At the DFT (LDA) level, Te substituting for Ge (6-fold site) in CaGe2O5 [Pbam] (1 in 8) (remark: doubtful: it includes the strain energy of another functional's geometry) shows a substitution energy of 4.00 eV. According to MS-B86bl, Ga substituting for Si in Sc5SiS4 [I4/m] (1 in 4) (remark: doubtful: it includes the strain energy of another functional's geometry) has a substitution energy of 0.42 eV. According to TM, an In-on-Ge substitution (In_Ge) in AlGeTa6 [No. 200] (1 in every 4 substituted) (remark: doubtful: it includes the strain energy of another functional's geometry) has a substitution energy of 1.20 eV. According to hybrid DFT (HSE06), a Nb-on-Se substitution (Nb_Se) in NiO4Se [No. 63] (1 in every 6 substituted) (remark: doubtful: it includes the strain energy of another functional's geometry) has a substitution energy of -4.81 eV.